DFT results

| Formula | Symmetry | Case | Theory | Ionization energy [eV] |
|---|---|---|---|---|
| HgPH3 | P21/m, #11 | two-dimensional structure, 2-layer | HISS+SOC | 5.28 |